DFT results

reaction Rh(Me-amd)(CO)2* → Rh(Me-amd)(CO)* + CO* on Rh(111) precovered with 1.9 Me-amd per nm², 1.57 nm² cell, Me-amd: N,N'-dimethylacetamidinate by r²SCAN+rVV10//rev-vdW-DF2 (remark: the same calculation in rev-vdW-DF2 missed its lab check on clean surfaces' barriers; the slab's lower magnetic state isn't used) => E<sub>a</sub> from the adsorbed reactant 0.52 eV, apparent activation energy relative to the gas-phase reactant -3.48 eV
SiF<sub>2</sub>I<sub>2</sub>(a) → SiF<sub>2</sub>I(a) + I(a) on CoSi<sub>2</sub>(110)-Co/Si by optB88-vdW//rev-vdW-DF2 (remark: the same calculation in rev-vdW-DF2 missed its lab check) => E<sub>a</sub> from the adsorbed reactant 0.15 eV, apparent activation energy relative to the gas-phase reactant -0.74 eV
CH<sub>4</sub>* → CH<sub>3</sub>* + H* elementary reaction on Al-terminated Al<sub>3</sub>Ti ((110) facet) with a CH<sub>3</sub> precoverage of 8.6 per nm², surface cell area 1.4 nm² by optB88-vdW//rev-vdW-DF2 (remark: the same calculation in rev-vdW-DF2 missed its lab check on clean surfaces' barriers; the surface itself rearranges; the layer rearranges into a lower form than its reference; an adsorbed state may be short-lived; the layer has a lower arrangement that the search missed; counts from the reactant's rearranged layer; the top may be too high, as its layer is in a higher form than the reactant's; the layer is metastable) => E<sub>a</sub> from the adsorbed reactant 2.90 eV
the reaction SiF4* → SiF3* + F* on Ru/Si-terminated CsCl-type RuSi(110) precovered with 3.1 Cl per nm², 0.97 nm² cell by RPBE//rev-vdW-DF2 (remark: DFT didn't follow the whole path; the reactant is unbound in this method, so this means little) => E<sub>a</sub> from the adsorbed reactant 1.21 eV